Simulation summary

r2SCAN run on bixbyite In2O3 in Ia-3, Li on In's site, charge 0, on the In site with 6 O at 2.13 to 2.23 Å (remark: such values missed their lab check, which had only other elements) finished: initial-state In 3d binding-energy shift from the perfect crystal (mean over 4 atoms 3.2 Å from the defect's centre) = -0.26 eV, initial-state In 3d binding-energy shift from the perfect crystal (mean over 2 atoms 3.4 Å from the defect's centre) = 0.17 eV, initial-state In 3d binding-energy shift from the perfect crystal (one atom 3.9 Å from the defect's centre) = -0.19 eV